Task: estimate the LDA result for Ti2TaAl3 (Cmmm) (-3.6% uniaxial strain along [100], other dimensions held).
Answer: density of states within about 0.2 eV of the Fermi level 0.688 states/eV per atom

Q: What does HSE06 give for trigonal Ge3S2Te4 (P3m1) (at 1 GPa)?
A: The density of states within about 0.2 eV of the Fermi level is 0.476 states/eV per atom.

Task: estimate the LDA result for monoclinic Zr2ReTe6 (C2/m).
Answer: density of states within about 0.2 eV of the Fermi level 0.794 states/eV per atom

Task: estimate the r²SCAN+D3(BJ) result for trigonal TiRe2S4Se2 (P3m1) (at 2 GPa).
Answer: density of states within about 0.2 eV of the Fermi level 0.571 states/eV per atom

Q: What does OFR2 give for orthorhombic Au2CdGeSe2Te2 (Fmm2) (on the lattice of Ag2CdGeSe2Te2)?
A: The density of states within about 0.2 eV of the Fermi level is 0.119 states/eV per atom.

Q: What does r²SCAN give for tetragonal TaTi (P4/nmm) (-1.5% biaxial strain in the (100) plane)?
A: The density of states within about 0.2 eV of the Fermi level is 1.762 states/eV per atom, the mean Fermi velocity is 3.382 10⁵ m/s, the energy relative to the unstrained cell is 4.431 meV/atom and the mean in-plane stress, positive in tension is -2.428 GPa.

Q: What does MGGAC give for tetragonal YUO4 (P4/mmm) (+1.6% biaxial strain in the (001) plane) (remark: doubtful)?
A: The density of states within about 0.2 eV of the Fermi level is 0.153 states/eV per atom and the spin polarisation near the Fermi level is 100 %.

Task: estimate the r²SCAN+D3(BJ) result for monoclinic CuIrBr6 (C2/m).
Answer: density of states within about 0.2 eV of the Fermi level 0.864 states/eV per atom and largest spin moment on one atom 0.000 μB

Q: What does PBEsol give for orthorhombic CuSbSe (Pmn2_1)?
A: The density of states within about 0.2 eV of the Fermi level is 0.334 states/eV per atom.

Task: estimate the PBEsol result for orthorhombic Ba4Co (Fdd2).
Answer: density of states within about 0.2 eV of the Fermi level 1.037 states/eV per atom

Q: What does HSE06 give for rhombohedral AgCu2Sb4 (R-3m) (remark: doubtful: it relaxed to a cell whose proportions differ from the given one's by over 8%)?
A: The density of states within about 0.2 eV of the Fermi level is 0.408 states/eV per atom.

Task: estimate the HSE06 result for rhombohedral Sr2CoGe (R3m).
Answer: density of states within about 0.2 eV of the Fermi level 0.794 states/eV per atom

Task: estimate the optB86b-vdW result for tetragonal Ag5Sn2 (P4/mmm).
Answer: density of states within about 0.2 eV of the Fermi level 0.329 states/eV per atom

Task: estimate the LDA result for NiSe2 (P63/mmc).
Answer: density of states within about 0.2 eV of the Fermi level 0.594 states/eV per atom

Q: What does r²SCAN give for hexagonal Ta4AuC2P (P-6m2)?
A: The density of states within about 0.2 eV of the Fermi level is 0.373 states/eV per atom.

Task: estimate the r²SCAN+D3(BJ) result for rhombohedral Au2AgIn2Sn (R3m) (-3.6% biaxial strain in the (0001) plane).
Answer: density of states within about 0.2 eV of the Fermi level 0.316 states/eV per atom